Computed values

formula & symmetry & functional & elastic constant C44 [GPa] & Poisson's ratio (Hill average) & longitudinal speed of sound in a polycrystal [km/s] & transverse speed of sound in a polycrystal [km/s] & elastic Debye temperature [K] \\
\hline
tetragonal Ca2Pd4As3Sb & P-4m2 & PET-OMat-S (machine-learned potential) & 17.78 & 0.406 & 3.929 & 1.563 & 193.2 \\